Calculations on a complex of C-site F and Si-site B in 4H-SiC (4H polytype, charge +1, spin 1/2, on the hexagonal site of Si and the quasi-cubic site of C, about C1 symmetry, nucleus: Si with 3 C at 1.84 to 1.85 Å, with the most spin) with PBEsol on HSE06 geometries (remark: this charge is never the stable one) yield a net spin on the atom (in its Voronoi cell) of 0.330 electrons.